{"formula": "(101)-oriented alpha-cristobalite SiO2 with 4.9 Q3 Si-OH surface sites per nm²", "case": "band of the bend of CH bonded to two C and Ru (the 2nd highest in wavenumber of 6 such; one mode per cell) at the reacting site after the step O-H* + RuCpEt(CO)2 → O-Ru(C5H5)(CO)2* + C2H6, in-plane cell area of 1.6 nm²", "xc": "r2SCAN+rVV10", "remark": "such values missed their lab check in r2SCAN+rVV10; the product may have lower forms", "vibrational frequency in the harmonic approximation [cm^-1]": 1279, "harmonic freq. (deuterated, H → D) [cm^-1]": 1003}